[r²SCAN] V₃Te₂ (space group I4/mmm, no. 139): computed band gap = 0.00 eV